Simulation summary

formula & space group & case & functional & remark & formation energy [eV/atom] & lab value \\
\hline
PbMn3V4O12 & Im-3 & - & PBE & - & -1.98 & - \\
SbAlO3 & R3m & - & LDA & - & -2.29 & - \\
MnPtPdNi & Pmmm & - & PET-OMat-S (machine-learned potential) & - & -0.25 & - \\
InAlBN3 & P3m1 & - & PBEsol & - & -0.42 & - \\
In3Ga3WO12 & R3 & - & LDA & - & -2.12 & - \\
Ta3Mo3Co7 & R3m & - & BLYP & doubtful: it includes the strain energy of another functional's geometry & -0.06 & - \\
TaReS2Te2 & P-6m2 & - & rev-vdW-DF2 & - & -0.48 & - \\
TaZr2P3 & I4/mmm & - & PBEsol & - & -1.10 & - \\
TlInP2 & P4/mmm & - & MACE-MPA-0 (machine-learned potential) & - & 0.19 & - \\
Cd4SSe2Te & P3m1 & P3m1 order with 10% unlike pairs & PW91 & doubtful: it includes the strain energy of another functional's geometry & -0.55 & - \\
GaNbO4 & Pmc2_1 & - & PBE & - & -2.25 & - \\
rutile TiO2 & P42/mnm & - & PBEsol & - & -3.14 & formation enthalpy = -945 kJ/mol, or -3.26 eV/atom (rutile, 298 K) \\